Computed values

Within LAK on r2SCAN geometries, an O atom (bonded to 2 In and 1 Ga; 2.91 Å from the defect) at interstitial H (charge -1; as a hydroxyl; nearest metals Zn at 2.6 Å, In at 2.8 Å, In at 2.8 Å, Zn at 2.9 Å and Zn at 3.1 Å) in low-density a-InGaZnO4 model with ρ = 4.75 g·cm⁻³ (remark: such values missed their lab check; a learned potential made the glass; it may ionize in a larger cell; metals trap two of the electrons, and in HSE06 such forms are almost never as stable as charge +1) is found to have a C_Q (e²qQ/h) of ¹⁷O of 4.06 MHz.